{"compound": "Sr2GeO4", "space_group": "Fddd", "system": "(010) surface, 5.2 Å film", "method": "optB86b-vdW", "electron affinity [eV]": 2.95}
{"compound": "Cu1 In4 Pt2", "space_group": "R-3m, no. 166", "system": "point defect Ag_Pt, 1 of 8 replaced", "method": "HSE", "substitution energy [eV]": 1.60}
{"compound": "(001) Cl4 Fe1 K1 surface", "space_group": "P2₁/c, no. 14", "system": "4.9 Å slab", "method": "LDA", "remark": "doubtful: it includes the strain energy of another functional's geometry", "surface energy [J/m²]": 0.11}
{"compound": "(110) Fe1 Ir1 Ru1 Si1 surface", "space_group": "F-43m, no. 216", "system": "8.3 Å slab", "method": "r2SCAN+rVV10", "calculated band gap [eV]": 0.00}
{"compound": "As3 Ga5 In1 Sb3", "space_group": "Cm, no. 8", "method": "PET-OMat-S (machine-learned potential)", "shear modulus (Hill average) [GPa]": 30.17, "Young's modulus (Hill average) [GPa]": 74.90, "Poisson's ratio (Hill average)": 0.241, "Vickers hardness (empirical estimate) [GPa]": 4.556}
{"compound": "(10-10) Cu2 Pt1 surface", "space_group": "P-3m1, no. 164", "system": "4.6 Å slab", "method": "MEAM (force field)", "surface energy [J/m²]": 1.63}
{"compound": "Nb3Ni", "space_group": "Pm-3n", "system": "neutral Ni vacancy, 32-atom cell", "method": "GGA-PBEsol", "density of states within about 0.4 eV of the Fermi level [states/eV per atom]": 1.147}
{"compound": "Bi2S2Te", "space_group": "C2/m", "method": "HSE06+D3", "volume [Å³ per atom]": 29.2}
{"compound": "MgCdSSe", "space_group": "P4/mmm", "system": "(110) surface, 8.2 Å film", "method": "PBEsol+D3(BJ)", "remark": "doubtful: it includes the strain energy of another functional's geometry", "surface energy [J/m²]": 0.77}
{"compound": "ordered In₀.₂Ga₀.₈As", "space_group": "I-4m2, no. 119", "method": "AM05", "calculated widest gap near the Fermi level [eV]": 0.277, "calculated gap between filled and empty levels [eV]": 0.277, "observed": "In0.2Ga0.8As (alloy, F-43m): band gap 1.13 eV (film, 300 K, direct; epitaxial single crystal on (100) GaAs, n = 1e17-1e18 cm-3, electroreflectance)"}
{"compound": "Ca1 Ge1 Zn1", "space_group": "P31m, no. 157", "method": "r2SCAN+D3(BJ)+SOC", "density of states within about 0.4 eV of the Fermi level [states/eV per atom]": 0.118}
{"compound": "(100) Pt4 Ti1 surface", "space_group": "Imma, no. 74", "system": "7.9 Å slab", "method": "HISS", "density of states within about 0.2 eV of the Fermi level [states/eV per atom]": 0.459}
{"compound": "Al1 As3 Ga2", "space_group": "C2, no. 5", "method": "HSE", "shortest distance between two atoms [Å]": 2.458}
{"compound": "Ca1 Pb4 Te5", "space_group": "I4/m, no. 87", "method": "r²SCAN", "volume [Å³ per atom]": 34.6}
{"compound": "ordered HfMo₀.₅W₀.₅O₅", "space_group": "Pm, no. 6", "method": "r²SCAN", "volume [Å³ per atom]": 12.8}
{"compound": "Cu2CdSiSe2Te2", "space_group": "C2", "system": "Sb substituting for Si, 1 in 5", "method": "DSH", "largest spin moment on one atom [μB]": 0.143}